Formula; Space group; System; Theory; Remark; Result
aluminium; Fm-3m, cubic; Cu on one Al site paired with S displaced from the center of a second, vacant Al site, 108-site supercell, 3.86 Å apart, on lattice sites 3.99 Å apart, sharing 2 host neighbours, S beside 3 Al; r2SCAN; "this method missed its lab check on indium's pairs in Cu and Ag; may include binding to the vacancy beside S; may not be converged with the k-mesh"; Eb (positive if bound) -0.001 eV
copper; Fm-3m, cubic; complex of two phosphorus atoms replacing two copper atoms, 108-site supercell, 3.11 Å apart, on lattice sites 2.53 Å apart, sharing 4 host neighbours; PBEsol on rescaled r2SCAN geometries; the same calculation in r2SCAN missed its lab check on indium's pairs in Cu and Ag; Eb (positive if bound) -0.111 eV
one Au atom on free-standing monolayer 1H-MoSe2 with a vacancy of one Mo and three of its Se neighbours (cut from the upper face); -; -; rev-vdW-DF2 on r2SCAN+rVV10 geometries; the same calculation in r2SCAN+rVV10 missed its lab check; "binding energy at the global-minimum site with respect to the free atom, positive if bound 3.29 eV; energy of the transition state for crossing the sheet, with the free atom as zero -2.82 eV; energy of the lowest-energy site referenced to the adatom on the pristine sheet -2.35 eV; saddle-point energy for permeation through the sheet, relative to an adatom on the pristine sheet -1.88 eV"
one Mg atom on free-standing monolayer 1T-TiS2 with two S vacancies, one in each face and as close as they can be; -; -; RPBE on r2SCAN+rVV10 geometries; "the same calculation in r2SCAN+rVV10 missed its lab check; the empty opening is metastable"; "binding energy at the global-minimum site with respect to the free atom, positive if bound 1.52 eV; energy of the transition state for crossing the sheet, with the free atom as zero -0.24 eV; energy of the lowest-energy site referenced to the adatom on the pristine sheet 0.60 eV; saddle-point energy for permeation through the sheet, relative to an adatom on the pristine sheet 1.88 eV"
one Ag atom on suspended single-layer 1T-ZrS2 with a closest-spaced pair of V_S, one per face; -; -; RPBE on r2SCAN+rVV10 geometries; "the same calculation in r2SCAN+rVV10 missed its lab check; the empty opening is metastable"; "binding energy at the global-minimum site with respect to the free atom, positive if bound 2.00 eV; energy of the transition state for crossing the sheet, with the free atom as zero -0.45 eV; energy of the lowest-energy site referenced to the adatom on the pristine sheet -1.13 eV; saddle-point energy for permeation through the sheet, relative to an adatom on the pristine sheet 0.43 eV"
one V atom on free-standing monolayer 1T-HfSe2 with two Se vacancies, one in each face and as close as they can be; -; -; RPBE on r2SCAN+rVV10 geometries; "the same calculation in r2SCAN+rVV10 missed its lab check; the empty opening is metastable"; "binding energy at the global-minimum site with respect to the free atom, positive if bound 3.37 eV; energy of the lowest-energy site referenced to the adatom on the pristine sheet -0.37 eV"
single Zr adatom on freestanding graphene with a trivacancy (V3); -; -; RPBE on r2SCAN+rVV10 geometries; the same calculation in r2SCAN+rVV10 missed its lab check; "binding energy at the global-minimum site with respect to the free atom, positive if bound 7.90 eV; energy of the transition state for crossing the sheet, with the free atom as zero -7.80 eV; energy of the lowest-energy site referenced to the adatom on the pristine sheet -6.51 eV; saddle-point energy for permeation through the sheet, relative to an adatom on the pristine sheet -6.41 eV"
iridium; Fm-3m, cubic; interstitial-interstitial C–N complex, 108-site supercell, 4.19 Å apart, sharing no host neighbours, C beside 6 Ir, N beside 4 Ir; PBEsol on rescaled r2SCAN geometries; "not checked against measurements; may not be converged with the cell's size"; Eb (positive if bound) 0.049 eV
single Na atom on free-standing graphene with a six-atom vacancy (one ring removed) whose 6 edge atoms are each terminated by one H; -; -; r2SCAN+rVV10; this method missed its lab check; "binding energy at the global-minimum site with respect to the free atom, positive if bound 0.78 eV; energy of the transition state for crossing the sheet, with the free atom as zero 0.29 eV; energy relative to bulk Na at its deepest site 0.36 eV; formation energy of the pass-through transition state, referenced to bulk Na 1.42 eV; energy of the lowest-energy site referenced to the adatom on the pristine sheet 0.15 eV; saddle-point energy for permeation through the sheet, relative to an adatom on the pristine sheet 1.21 eV"
one Mo atom on an ideal, vacancy-free GaSe ML membrane (freestanding); -; -; rev-vdW-DF2 on r2SCAN+rVV10 geometries; the same calculation in r2SCAN+rVV10 missed its lab check; binding energy at the global-minimum site with respect to the free atom, positive if bound 3.61 eV
single Cd atom on free-standing monolayer 1H-MoSe2 with a single Mo vacancy; -; -; r2SCAN+rVV10; this method missed its lab check; "binding energy at the global-minimum site with respect to the free atom, positive if bound 2.58 eV; energy relative to bulk Cd at its deepest site -1.25 eV; energy of the lowest-energy site referenced to the adatom on the pristine sheet -2.33 eV"
one Ca atom on free-standing monolayer h-BN with a four-atom hole (one N and its three neighbours) whose 6 rim atoms are replaced by O; -; -; HSE06+rVV10 on r2SCAN+rVV10 geometries; the same calculation in r2SCAN+rVV10 missed its lab check; "binding energy at the global-minimum site with respect to the free atom, positive if bound 1.14 eV; energy of the lowest-energy site referenced to the adatom on the pristine sheet -0.92 eV"